Calculated properties

hybrid DFT (HSE06) run on HfO2 (Pca21), Si on Hf's site next to interstitial H, charge 0, spin 1/2, about C1 symmetry (remark: this charge is never the stable one; the electron may be partly the host's own) finished: net spin on all the H atoms = 0.22 electrons, net spin on all the Hf atoms = 0.03 electrons, net spin on all the O atoms = 0.36 electrons, net spin on all the Si atoms = 0.39 electrons